barium iron niobate (P4/mmm), input geometry with Cm symmetry / HSEsol / magnetic moment per atom 0.50 μ_B/atom
FeGaMo₂N (P4/mmm), at the lattice parameters of Cr₂FeGaN / r²SCAN (remark: doubtful: a control may not isolate what it is meant to, or may not be quite as described) / magnetic moment per atom 0.28 μ_B/atom
FeMnSi₂Y (F222), at a pressure of 6 GPa / LDA / magnetic moment per atom 0.44 μ_B/atom
CsFeMnO₆ (P3̄1m) / PBEsol (remark: not the ground state; doubtful) / magnetic moment per atom 0.33 μ_B/atom